Q: What does HSE06 hybrid DFT give for a Si dangling bond (backed by two O and one Si) near the interface of SiO2 on Si(111) (1.4 Å into the amorphous SiO2 from interface 1) (remark: one site in one model; one charge is only metastable; this method missed its lab check)?
A: The ε(0/-1) − E_VBM, Si is 1.63 eV.